DFT results

r2SCAN+rVV10 predicts that SnIr₂O₇ (space group Cmc2₁) has a V/N of 11 Å3/atom.
r2SCAN meta-GGA predicts that CaBe₄CN₂ (space group P3̄m1) has a V/N of 8 Å3/atom.
r2SCAN meta-GGA predicts that CrNiSi (space group Pnma) has a V/N of 12 Å3/atom.
r2SCAN+rVV10 gives Cs₈Pb₇ZnO₁₂ (space group R3) a V/N of 26 Å3/atom.